{"formula": "Br/Al(110) at a coverage of 8.9 atoms/nm²", "case": "recoil ejection of AlBr2 from the surface, AlBr2 with 2 Al-Br bonds to the surface given a translational kick straight out along the normal, its Al starting 1.16 Å under the highest atom, in a 0.90 nm² cell at 0 K", "xc": "r²SCAN molecular dynamics", "remark": "not checked against measurements", "estimated outward kinetic energy of the ejected AlBr3 after a recoil of 2.983 eV [eV]": 0.01, "estimated outward kinetic energy of the ejected AlBr3 after a recoil of 4.247 eV [eV]": 1.38}